DFT results

When ordered Ba0.25Sr0.75NiSi (I4mm) (+2.25% equibiaxial strain in (100)) is calculated with DFT-HSE06 (remark: doubtful), the E(ε) − E(0) is 4.872 meV per atom.
We ran BEEF-vdW on LiCuGa2Se4 (I-42m) (uniaxial [100] strain of +1%, laterally clamped) and found that its E(ε) − E(0) is 0.453 meV per atom and its axial stress under uniaxial loading (tensile positive) is 0.651 GPa.
When CuCrO2 (Cmcm) (under uniaxial strain of +1.5% in the [100] direction) is calculated with PET-OMat-S (machine-learned potential) (remark: doubtful), the E(ε) − E(0) is 1.417 meV per atom and the axial stress under uniaxial loading (tensile positive) is 2.655 GPa.
We ran r2SCAN+D3(BJ) on AuPS2 (Cm) (under uniaxial strain of +1.6% in the [001] direction) and found that its E(ε) − E(0) is 0.887 meV per atom and its axial stress under uniaxial loading (tensile positive) is 0.830 GPa.
We ran DFT-r2SCAN on ordered Hg0.5Zn0.5Se0.75Te0.25 (Cm) (+2.4% equibiaxial strain in (001)) and found that its E(ε) − E(0) is 6.592 meV per atom and its half-trace of the in-plane stress tensor (compression negative) is 1.590 GPa.
When ordered MgSe0.2Te0.8 (I-4m2) (-2% equibiaxial strain in (001)) is calculated with SCAN, the E(ε) − E(0) is 3.335 meV per atom and the half-trace of the in-plane stress tensor (compression negative) is -0.845 GPa.
We ran AM05+SOC on RuAl2 (I4/mmm) (+0.75% uniaxial strain along [001]) and found that its E(ε) − E(0) is 0.516 meV per atom and its axial stress under uniaxial loading (tensile positive) is 1.641 GPa.
When ZrGeO4 (I41/a) (-0.8% equibiaxial strain in (100)) is calculated with DFT-PBEsol, the E(ε) − E(0) is 1.572 meV per atom and the half-trace of the in-plane stress tensor (compression negative) is -3.057 GPa.
When ordered In0.5Ga0.5AlO3 (R-3) (uniaxial [0001] strain of +1%, laterally clamped) is calculated with DFT-r2SCAN, the E(ε) − E(0) is 0.971 meV per atom and the axial stress under uniaxial loading (tensile positive) is 2.937 GPa.
We ran r2SCAN+D3(BJ)-ATM on CdIn4P4Se (R3m) (shear strain of +1.2% between the [1-100] and [11-20] directions) and found that its E(ε) − E(0) is 0.396 meV per atom and its shearing stress (τ) is 0.406 GPa.
When 2H-ZnSe (-1% equibiaxial strain in (11-20)) is calculated with DFT-PBEsol, the E(ε) − E(0) is 1.768 meV per atom and the half-trace of the in-plane stress tensor (compression negative) is -1.159 GPa.
When CdSnPAs (I212121) (-1% equibiaxial strain in (100)) is calculated with DFT-r2SCAN, the E(ε) − E(0) is 1.332 meV per atom and the half-trace of the in-plane stress tensor (compression negative) is -0.806 GPa.